Simulation summary

When bulk diffusion of Hf in fcc Rh is calculated with RPBE (remark: the same calculation in r2SCAN missed its lab check), the overall diffusion activation energy (migration plus any defect formation) is 3.28 eV.

When Si diffusion along the Σ13 (431)[-111] symmetric tilt grain boundary in bcc W is calculated with DFT (PBEsol) (remark: the same calculation in r2SCAN missed its lab check), the Arrhenius activation energy for diffusion along [-111], including any point-defect formation term is 1.63 eV, the Arrhenius activation energy for diffusion along [2-57], including any point-defect formation term is 3.79 eV, the activation energy in the easiest direction minus the bulk value is -3.35 eV and the activation energy in the easiest direction minus the bulk value, plus the segregation energy is -4.42 eV.

We ran r2SCAN meta-GGA on Co diffusion along the (11-21)[1-100] symmetric tilt grain boundary in hcp Ru (remark: this method missed its lab check) and found that its Arrhenius activation energy for diffusion along [1-100], including any point-defect formation term is 3.20 eV, its Arrhenius activation energy for diffusion along [11-2-6], including any point-defect formation term is 3.20 eV, its activation energy in the easiest direction minus the bulk value is -1.60 eV and its activation energy in the easiest direction minus the bulk value, plus the segregation energy is -1.99 eV.

When N diffusion along the Σ5 (210)[001] symmetric tilt grain boundary in bcc Mo is calculated with DFT (PBEsol) (remark: the same calculation in r2SCAN missed its lab check), the Arrhenius activation energy for diffusion along [1-20], including any point-defect formation term is 1.71 eV.

We ran RPBE on O diffusion along the Σ13 (510)[001] symmetric tilt grain boundary in fcc Cu (remark: the same calculation in r2SCAN missed its lab check) and found that its Arrhenius activation energy for diffusion along [001], including any point-defect formation term is 0.31 eV, its Arrhenius activation energy for diffusion along [1-50], including any point-defect formation term is 1.20 eV, its activation energy in the easiest direction minus the bulk value is -0.16 eV and its activation energy in the easiest direction minus the bulk value, plus the segregation energy is -1.29 eV.

We ran DFT (PBEsol) on H transport along the Σ9 (114) symmetric [1-10]-tilt grain boundary in face-centered cubic Ir (remark: the same calculation in r2SCAN missed its lab check) and found that its Arrhenius activation energy for diffusion along [1-10], including any point-defect formation term is 0.14 eV, its Arrhenius activation energy for diffusion along [22-1], including any point-defect formation term is 1.17 eV, its activation energy in the easiest direction minus the bulk value is -0.29 eV and its activation energy in the easiest direction minus the bulk value, plus the segregation energy is -1.06 eV.

We ran RPBE on Ti diffusion along the coincidence interface of Cu(111) with Ta-terminated WC-type TaN(0001) (matched at 4:3 surface cells, rotated by 30°, TaN strained by -0.6% and -0.6%) (remark: the same calculation in r2SCAN missed its lab check; an idealized interface) and found that its Arrhenius activation energy for diffusion along [-101], including any point-defect formation term is 1.10 eV, its Arrhenius activation energy for diffusion along [1-21], including any point-defect formation term is 1.10 eV, its activation energy in the easiest direction minus the bulk value is -0.52 eV and its activation energy in the easiest direction minus the bulk value, plus the segregation energy is -0.88 eV.